Simulation summary

When COS adsorbed on hydroxylated monoclinic HfO2(-111), with 2.3 terminal OH and 2.3 bridging OH per nm² (coverage 0.76 per nm², reacted: CHSO2 (with OH from the surface, on Hf)) is calculated with HSE06-D3//r2SCAN+rVV10 (remark: not checked against measurements; other products may be lower), the adsorption energy of the reacted state relative to the gas-phase molecule (negative if exothermic) is -1.01 eV.
We ran DFT-LDA on Hf0.5Zr0.5O2:(Ga,Nb) in the polar Pca2₁ phase, on 12.5% and 12.5% of cation sites respectively (zero stress, single Hf12Zr12Ga4Nb4O64 SQS, single domain, axis 1 ∥ long axis, axis 3 ∥ P (fluorite reference)) (remark: not checked against measurements) and found that its piezoelectric stress constant e31 is -2.50 C m⁻², its piezoelectric stress constant e32 is -2.04 C m⁻², its piezoelectric stress constant e15 is -0.38 C m⁻² and its piezoelectric stress constant e24 is 0.98 C m⁻².
We ran ωB97M-V//ωB97X-D3(BJ) on the gas-phase ion-pair formation e⁻ + InMe(tBu) → In(tBu)⁺ + CH3⁻ + e⁻ (remark: not checked against measurements) and found that its reaction threshold energy from thermochemistry at 0 K is 7.57 eV.
We ran r²SCAN on an excess oxygen atom in a-Ta36Si14N50 (in the deepest energy well of each simulation box, averaged over boxes) (remark: a learned potential made the glass) and found that its distance from O to the nearest host atom is 1.83 Å and its coordination number of O is 3.3.
We ran r2SCAN+rVV10 on a Cl atom (bonded to 3 Ru of the surface; one of 2 alike) of reacted Cl2 (split into 2 × Cl (on Ru)) on Ru(0001) with one hcp-bound O atom per four top-layer Ru atoms (2×2 periodicity) (coverage 0.99 × 10¹⁴ cm⁻²) (remark: other products may be lower) and found that its shortest Cl(adsorbate)–Ru(surface) bond length is 2.44 Å, its longest Cl–Ru bond length to the surface is 2.51 Å and its height above the topmost non-hydrogen atom of the adsorbate-free surface is 0.8 Å.
When (Al, Ta) co-doped anatase TiO2 (1 Al_Ti + 1 Ta_Ti in 8 f.u.) (lowest in energy of the arrangements tried, relaxed to σij = 0, P-42m space group, ideal anatase frame with a ≤ b, one domain, fixed-strain response at 0 K) is calculated with DFT-LDA (remark: the same calculation in r2SCAN+rVV10 missed its lab check), the b-axis large-signal dielectric constant κ for a ±1 MV/cm field swing is 40.4, the induced polarisation along the b axis at 1 MV/cm is 3.49 μC/cm2 and the ESD at 1 MV/cm along b is 1.74 J/cm³.
When acetylacetone (enol) adsorbed on dried amorphous SiO2, with strained, exposed Si and 1.4 free OH per nm² (associative (non-dissociative) adsorption at 0.69 nm⁻²) is calculated with r2SCAN+rVV10 (remark: one small patch, and a learned potential made the glass; the surface is metastable, as it has a lower form; at best metastable, as a reacted form is lower in r2SCAN+rVV10), the adsorption-induced deformation energy of the surface is 1.46 eV, the energy cost of distorting the adsorbate from its free geometry to its adsorbed geometry is 0.92 eV, the interaction energy (E_int) of the distorted fragments, adsorbate and surface is -4.18 eV and the dispersion component of the adsorption energy from the nonlocal correlation functional is -0.48 eV.
We ran GGA-PBEsol on LiNbO3 (R3c) (LiNbO3-type phase, under pure shear stress on (11-20) along [1-100]) (remark: the same calculation in r2SCAN missed its lab check) and found that its theoretical shear strength at the first true-stress peak is 9.00 GPa.
When loss of the CH3C(O)CHC(CH2)O ligand from Mo(CH3C(O)CHC(CH2)O)* to the Mo(111) surface, leaving Mo* is calculated with optB88-vdW//rev-vdW-DF2 (remark: the same calculation in rev-vdW-DF2 missed its lab check; the barrier may be far too high, as the path may not begin at the reactant's lowest pose), the intrinsic activation energy of the surface step, from the adsorbed reactant is 0.35 eV.
When a C atom (bonded to H and 2 C, and to Si of the surface; one of 2 alike) of intact adsorbed pyrrole on clean Si(100)-p(2×2) with buckled dimers (coverage 0.85 × 10¹⁴ cm⁻²) is calculated with PBEsol ΔSCF on r2SCAN+rVV10 geometries, the C 1s binding energy (referenced to the vacuum level of the adsorbate-free surface, calibrated to one measured line) is 289.22 eV.
We ran HSE on a Ge atom (bonded to 1 B at 2.08 Å, 2 Si at 2.43 to 2.44 Å and 1 Ge at 2.45 Å; bonded to the added B; 2.0 Å into the Si0.5Ge0.5 from the interface) at a Si dangling bond (backed by two Si and one Ge, a centre of the Pb family) with B in place of the Si (charge 0; 1.2 Å into the Si0.5Ge0.5 from the interface) in a stack of SiO2 on Si0.5Ge0.5(001) strained to Si (remark: one small model of the interface; the alloy is an ordered stand-in) and found that its q_IAO(Ge) in the ground state is 0.00 e.
We ran r²SCAN on a Ga atom (bonded to 5 O; 3.96 Å from the defect) at an O vacancy holding one H (charge -1; as H on metal; the missing O was bonded to 1 In, 1 Ga and 2 Zn; nearest metals Ga at 1.7 Å, Zn at 1.9 Å, In at 2.4 Å, Zn at 2.5 Å and Ga at 3.5 Å) in non-crystalline InGaZnO4 formed by cooling at 3 kelvin per picosecond (remark: not checked against measurements; a learned potential made the glass; it may ionize in a larger cell; metals trap two of the electrons, and in HSE06 such forms are almost never as stable as charge +1; without the cell's charged background, about 0.2 eV higher per unit of positive charge; with the core hole its sign may differ) and found that its initial-state ΔBE(Ga 1s) vs. the Ga mean in the defect-free film is -0.62 eV and its initial-state contribution to the Ga 1s binding energy shift, referenced to the same atom with no defect present is -0.02 eV.
We ran PBE0-D3(BJ)/SMD//B3LYP-D4 with 12 explicit outer waters on the reaction [Co(C3H4N2)(H2O)5]³⁺ ⇌ [Co(C3H4N2)(OH)(H2O)4]²⁺ + H⁺ in aqueous solution (ligand, in any protonation state: pyrazole) (remark: the same calculation in ωB97M-V/SMD missed its lab check; the method's mean absolute error on like measurements is 2.2 log units) and found that its ionisation constant pKa at 25 °C is -0.7.
When an excess fluorine atom in a-WN (in one cell, at the highest saddle of the easiest endless path, with nearby atoms W 1.94, N 2.13, W 2.35 Å away) is calculated with r²SCAN (remark: a learned potential made the glass; no mode is imaginary here, as the unstable one also moves the host), the fluorine vibrational wavenumber in the fixed host (lowest of three modes) is 163 1/cm, the F local vibrational mode (LVM) frequency (middle of three, fixed host) is 233 1/cm and the ω_max of the three F vibrational modes in the frozen-host approximation is 636 1/cm.
When a free-standing (100) film of 6 cation layers cut from polar orthorhombic (Pca21) ZrO2 (polar axis c, with 2 H2O taken up on each face per 26 Å² cell) is calculated with r2SCAN+rVV10 (remark: not checked against measurements), the surface stress component parallel to the 5.06 Å lattice vector (positive = tensile) is 0.36 N/m, the surface stress σs perpendicular to the 5.06 Å cell vector (negative if compressive) is -1.16 N/m and the absolute off-diagonal component of the surface stress tensor, with one axis along the 5.06 Å cell edge is 1.22 N/m.
We ran GGA-PBEsol on Ag migration by the vacancy mechanism in Al (Fm-3m) (path: the lowest for long-range travel, on Al's site, paired with a vacancy of Al) (remark: this method missed its lab check) and found that its lowest principal component of the activation elastic dipole tensor, transition state minus the orientation average of the ground state (positive if the crystal expands) is -0.2 eV, its middle principal value of the elastic dipole difference between the transition state and the orientational average of the ground state, positive for expansion is 0.8 eV and its maximum eigenvalue of the elastic dipole difference P_saddle − ⟨Pgs⟩, with ⟨ ⟩ the average over orientations (positive = expansive) is 4.6 eV.
We ran r2SCAN + Boltzmann transport with a constant mean free path on CaMo6S8 (R-3) (after r2SCAN structural relaxation) (remark: this method missed its lab check) and found that its initial slope dρ_H/dB of the ordinary Hall resistivity for B ∥ a at 295 K (negative if electron-like) is 6.74 ×10⁻¹⁰ m³/C, its weak-field ordinary Hall constant at 295 K for a c-axis field (positive if hole-like) is 4.82 ×10⁻¹⁰ m³/C and its orientationally averaged weak-field ordinary Hall coefficient at 295 K is 6.10 ×10⁻¹⁰ m³/C.
We ran rev-vdW-DF2 on the bond-breaking step N2H4* → NH2NH* + H* on fluorine-precovered iridium (111), 13.6 F nm⁻² (surface cell area 1.03 nm²) (remark: this method missed its lab check on clean surfaces' barriers; any barrier to entering the layer is left out) and found that its transition-state energy relative to the gas-phase reactant is -2.18 eV.
We ran r2SCAN ΔSCF on substitutional F on the O site paired with substitutional C on the O site (FO–CO) in ordered Hf0.5Zr0.5O2 (Pc) (polar orthorhombic phase, Hf and Zr in alternate (001) planes, charge +1, on the O site with 2 Zr at 2.04 to 2.16 Å and 1 Hf at 2.13 Å and the O site with 2 Hf at 2.04 to 2.13 Å and 1 Zr at 2.17 Å, atom: C with 1 O at 1.60 Å, 2 Zr at 2.15 to 2.17 Å and 2 Hf at 2.28 to 2.77 Å, part of the defect) (remark: such values missed their lab check) and found that its C 1s core-level shift with respect to C_O in the -2 charge state is 2.75 eV, its initial-state component of the C 1s XPS chemical shift, referenced to carbon substituting for oxygen in the -2 charge state is 2.51 eV and its final-state screening term in ΔEB(C 1s) relative to C_O(q = -2) is 0.24 eV.
When the aqueous equilibrium [WO2(H2PO4)(OH)(H2O)2] ⇌ [WO2(HPO4)(OH)(H2O)2]⁻ + H⁺ (ligand, in any protonation state: phosphate) is calculated with r2SCAN-D4/SMD//B3LYP-D4 with no outer waters and a literature proton hydration energy (remark: the same calculation in ωB97M-V/SMD missed its lab check; the method's mean absolute error on like measurements is 4.0 log units), the ionisation constant pKa at 25 °C is -1.5.
We ran HSE on oxygen vacancy near the a-Al2O3/a-SiO2 interface (0.6 Å into the a-Al2O3 from interface 1) (remark: one site in one model; shallow levels aren't counted; a lower structure may be missing) and found that its most stable defect charge state with the Fermi energy at the amorphous Al2O3 valence-band edge is 2 e and its stable charge state with the Fermi level at the conduction band minimum of a-Al2O3 is 0.00 e.
When the removal of one surface atom as ZnF2(g) on rearranged form of fluorinated wurtzite ZnO(10-10), with F, after replacing 4.5 O per nm² by 2 F each (1.34 nm² cell) is calculated with RPBE//r2SCAN+rVV10 (remark: not checked against measurements; a rebuilt layer, which a real surface needn't reach; an upper bound), the removal energy at the easiest site found, with any ligands taken from the surface is 1.36 eV.
When the reaction Rh(cod)(Cp)* → Rh(Cp)* + cod* on Rh(111) precovered with 5.7 NH per nm² (1.57 nm² cell, cod: 1,5-cyclooctadiene) is calculated with harmonic transition-state theory on optB88-vdW//rev-vdW-DF2 (remark: the same calculation in rev-vdW-DF2 missed its lab check on clean surfaces' barriers; DFT didn't follow the whole path; may be too fast, as any rise to the separated fragments isn't counted), the log10(kf/s⁻¹) at 200 °C is -9.9, the log10(kf/s⁻¹) at 300 °C is -5.8, the log10(kf/s⁻¹) at 400 °C is -2.9 and the log10 of the reactive sticking probability at 300 °C, assuming no blocking by the layer is -13.3.
When a short-circuited Mo(110)/Hf0.5Zr0.5O2(001)/Mo(110) capacitor with a polar Pca2_1 film (8 cation planes thick, ordered alloy, bcc Mo strained to fit the film, abrupt single-domain model, polarization counted from cubic fluorite, with W in place of all the outermost cations and 1 O added for each outermost cation at its top interface, at the top electrode) is calculated with spin-polarized r2SCAN+rVV10 on geometries relaxed without spin (remark: the same calculation in r2SCAN+rVV10 missed its lab check; includes any change in the interface's bonding), the change in electron barrier height on polarisation reversal (pointing away from the electrode minus towards it) is 0.82 eV.
When the reaction Hf(NMe2)4 → Hf(NMe2)3* + NMe2* (Hf(NMe2)4 = tetrakis(dimethylamido)hafnium) at a full inhibitor layer of 1,3-dimethylimidazol-2-ylidene (bound by IMe → C5H7N2* + ½ H2; 3.4 per nm²) on clean Cu(111) surface (cell footprint 1.48 nm², gas pressure set to 10 Pa) is calculated with transition-state theory on rev-vdW-DF2//r2SCAN+rVV10 (remark: not checked against measurements; from a constrained structure, not a true saddle; the final products' energy is unknown; the inhibitors move aside, over an unknown barrier; with estimated vibrations), the log10 of the net rate per site in s⁻¹ at 150 °C, for this reaction in the absence of competing ones is -44.9, the log10 of the net rate per site in s⁻¹ at 250 °C, for this reaction in the absence of competing ones is -37.3 and the log10 of the net rate per site in s⁻¹ at 350 °C, for this reaction in the absence of competing ones is -32.2.
We ran RPBE//rev-vdW-DF2 on surface-bound PH3 on silicon-terminated NiSi2(111) (remark: the same calculation in rev-vdW-DF2 missed its lab check) and found that its Ead (negative = bound) is 0.05 eV.
We ran r2SCAN+rVV10 on the reaction MoO2Cl* + H2 → MoHOCl(OH)* on a-TiO2 (4.1 OH/nm²) bearing O-MoO2Cl* from O-H* + MoO2Cl2 → O-MoO2Cl* + HCl (1.46 nm² supercell) (remark: one patch of a glass that a learned potential made; the precursor's own reaction is doubtful) and found that its d(H–O) of the new bond in the product is 0.97 Å and its d(Mo–H) of the new bond in the product is 1.66 Å.
When substitutional Au on the Ge site (AuGe) in zinc-blende Ge0.5Si0.5 (ordered structure, -1 charge state) is calculated with r²SCAN (remark: rough, as its electronic state depends on the k-points), the distance between Au and its 3 nearest Si neighbours is 2.38 Å and the distance between Au and its 4th closest Si neighbour is 2.39 Å.
We ran r2SCAN-D4//ωB97X-D3(BJ) on the gas-phase dissociative ionization e⁻ + Al(SiH3)Cl2 → Al(SiH3)Cl + Cl⁺ + 2 e⁻ (remark: not checked against measurements) and found that its reaction threshold energy from thermochemistry at 0 K is 17.94 eV.
When F on O's site in amorphous In-Ga-Zn oxide (In:Ga:Zn = 2:1:2) (at an O site originally bonded to Ga at 1.94 Å, Zn at 1.98 Å, Zn at 1.99 Å, In at 2.22 Å, Fermi level at the conduction band minimum, against ½F2 and ½O2) is calculated with HSE06 (relaxed in HSE06) (remark: a learned potential made the glass; not checked against measurements; one site in one model), the energy required to form the defect in charge state +1 is -0.65 eV and the energy required to form the defect in charge state -1 is 1.44 eV.
We ran ωB97M-V//ωB97X-D3(BJ) on dissociative ionization of gaseous NOI into NI + O⁺ + 2 e⁻ by electron impact (remark: not checked against measurements) and found that its reaction threshold energy from thermochemistry at 0 K is 19.22 eV.
When a free-standing 1.53 nm thick (111) film of CoSi2 (Fm-3m) (slab of 15 atomic layers cleaved to leave Si 0.77 Å above the underlying Co plane on each face) is calculated with r²SCAN (remark: this method missed its lab check on elements' work functions), the Φ is 5.23 eV.